Calculated properties

Q: What does r2SCANh give for MnCdV2O7 in C2, No. 5 (remark: not the ground state)?
A: The maximum atom-resolved spin moment is 3.835 Bohr magnetons.

Q: What does PBE+U give for a MgCoO2(100) slab in Pmn21, No. 31 (4.9 Å film) (remark: not the ground state)?
A: The maximum atom-resolved spin moment is 2.621 Bohr magnetons.

Q: What does PBE+U give for VNbO4 in I41md, No. 109?
A: The maximum atom-resolved spin moment is 1.790 Bohr magnetons.

Task: estimate the GGA-PBE result for the N_O defect (site 5 of 5) in Ba2TiSnO6 in Pmm2, No. 25 (1 in 24) (remark: doubtful).
Answer: maximum atom-resolved spin moment 0.536 Bohr magnetons

Q: What does GGA-PBEsol give for a vanadium atom occupying a Si lattice site in β-Si3N4 (1 in 12) (remark: doubtful)?
A: The maximum atom-resolved spin moment is 0.912 Bohr magnetons.

Task: estimate the LDA result for the V_Se^{0} defect (site 2 of 4) in Sn3PtSe8 in P-3m1, No. 164 (36-atom cell).
Answer: maximum atom-resolved spin moment 0.001 Bohr magnetons

Task: estimate the LDA result for CeCuZnP2 in P3m1, No. 156.
Answer: maximum atom-resolved spin moment 0.720 Bohr magnetons

Task: estimate the GGA-PBE result for the V_Al^{0} defect (site 3 of 6) in InAl6P7 in Cm, No. 8 (42-atom cell).
Answer: maximum atom-resolved spin moment 0.552 Bohr magnetons

Task: estimate the LDA result for the V_F^{0} defect in NaAuF4 in I4/mcm, No. 140 (24-atom cell).
Answer: maximum atom-resolved spin moment 0.515 Bohr magnetons

Task: estimate the GGA-PBE result for the Ni_Co defect in B2 CoSi (1 in 16).
Answer: maximum atom-resolved spin moment 0.664 Bohr magnetons

Task: estimate the LDA result for the Co_Ru defect (site 3 of 3) in MoRu5 in P-6m2, No. 187 (20% Co) (remark: doubtful).
Answer: maximum atom-resolved spin moment 1.139 Bohr magnetons

Task: estimate the revPBE result for KTlCr2F6 in Fm-3m, No. 225.
Answer: maximum atom-resolved spin moment 3.527 Bohr magnetons